We ran LDA on CdAl₂GeSbAs₃ (#8) and found that its polycrystalline shear wave velocity is 2.637 km s⁻¹ and its elastic Debye temperature θD is 300.6 K.
We ran PBEsol on CsNaMoCl₆ (#149) and found that its polycrystalline shear wave velocity is 1.100 km s⁻¹ and its elastic Debye temperature θD is 115.0 K.
We ran PBEsol on Sc₃Ni₆ZnIn₂ (#71) and found that its polycrystalline shear wave velocity is 2.666 km s⁻¹ and its elastic Debye temperature θD is 366.8 K.
We ran PBEsol on CdZn₃Se₂STe (#8) and found that its polycrystalline shear wave velocity is 2.061 km s⁻¹ and its elastic Debye temperature θD is 237.6 K.
We ran r²SCAN on CoPt₈ (#139) and found that its polycrystalline shear wave velocity is 2.091 km s⁻¹ and its elastic Debye temperature θD is 284.1 K.
We ran r²SCAN on SiGeO₄ (#20) and found that its polycrystalline shear wave velocity is 3.096 km s⁻¹ and its elastic Debye temperature θD is 409.5 K.
We ran PET-OMAD-S (machine-learned potential) on GaB3AsBi3 (Cm) and found that its polycrystalline shear wave velocity is 2.332 km s⁻¹ and its elastic Debye temperature θD is 280.7 K.
When Bi2Sb4O8Se (P-1) is calculated with PBEsol, the polycrystalline shear wave velocity is 1.721 km s⁻¹ and the elastic Debye temperature θD is 213.2 K.